We ran transition-state theory with Eckart tunneling on PW6B95-D3(BJ)//ωB97X-D3(BJ) on the gas-phase reaction SiCl3(CH2CH2CH3) + Si(OCH3)(OSiH3)3 → Si(OSiH3)3(OSiCl2(CH2CH2CH3)) + CH3Cl (second reactant: a molecular model of a methoxy group; surface modeled: silica) (remark: not checked against measurements) and found that its log10 k at 100 °C (high-pressure limit, k in cm³ molecule⁻¹ s⁻¹) is -47.9, its log10 k at 200 °C (high-pressure limit, k in cm³ molecule⁻¹ s⁻¹) is -41.5, its log10 k at 300 °C (high-pressure limit, k in cm³ molecule⁻¹ s⁻¹) is -37.2 and its log10 k at 400 °C (high-pressure limit, k in cm³ molecule⁻¹ s⁻¹) is -34.1.
When a Pca2_1 HfO₂ (101) slab in vacuum (8 cation layers) (polar c axis, 1×2 supercell, 1 F⁻ adsorbed on the positive surface and as many O replaced by F on the negative surface per 73 Å² cell) is calculated with r²SCAN+rVV10 (remark: not checked against measurements), the mean Bader charge of the cations in cation layer 7 from the face the polarization points toward is 2.66 e and the mean Bader charge of the cations in cation layer 8 from the face the polarization points toward is 2.61 e.
When an isolated pair of neutral K and Ta atoms (lowest electronic state found, head-on collision, by centre-of-mass energy) is calculated with scalar-relativistic LDA (remark: not checked against measurements), the distance of closest approach at 300 eV is 0.835 Å, the distance of closest approach at 1000 eV is 0.601 Å and the distance of closest approach at 3000 eV is 0.4274 Å.
We ran optB88-vdW//rev-vdW-DF2 on CH₃C(CH₂)OH on Co/Si-terminated CoSi₂(110) (remark: the same calculation in rev-vdW-DF2 missed its lab check on binding energies) and found that its adsorption Gibbs free energy ΔG_ads(T, p) at T = 200 °C and p = 10 Pa, harmonic approximation is 0.02 eV, its adsorption Gibbs free energy ΔG_ads(T, p) at T = 300 °C and p = 10 Pa, harmonic approximation is 0.31 eV and its adsorption Gibbs free energy ΔG_ads(T, p) at T = 400 °C and p = 10 Pa, harmonic approximation is 0.60 eV.